First-principles data

amorphous SiO2 with 4.1 OH per nm², band of the antisymmetric Si-O stretch of O bonded to two Si (one mode per cell) at the reacting site after the step O-SiHCl2* + H2O → O-SiHCl(OH)* + HCl (earlier: SiHCl3 binds at O-H and loses Cl as HCl), 1.5 nm² cell; r2SCAN+rVV10 (remark: not checked against measurements; one small patch, and a learned potential made the glass; the product may have lower forms); infrared intensity (per cell, field normal to the surface): 220 km/mol
otherwise H-covered Si(110), band of the bend of SiH bonded to Ge and two Si (2 modes per cell) at the reacting site after the step GeH3* → GeH* + H2(g) (at two bonded surface atoms (Ge-GeH3 and Ge-H)), 1.3 nm² cell; r2SCAN+rVV10 (remark: not checked against measurements; this method's intensities are noisy on Si and Ge, and weak ones by twofold or more; the product may have lower forms); infrared intensity (per cell, field normal to the surface): 0.5 km/mol
β-Si3N4(0001) with 6.0 NH2 and 6.0 NH per nm², band of the N-H stretch of weakly hydrogen-bonded NH bonded to two Si (one mode per cell) at the reacting site before the step N-H* + Hf(NEtMe)4 → N-Hf(NEtMe)3* + HNEtMe, 1.5 nm² cell; r2SCAN+rVV10 (remark: not checked against measurements); infrared intensity (per cell, field normal to the surface): 11 km/mol